Calculated properties

1. Al4Ge2LaNi (space group R-3m): PBEsol (remark: without LO-TO splitting) highest Γ-point phonon frequency 329 1/cm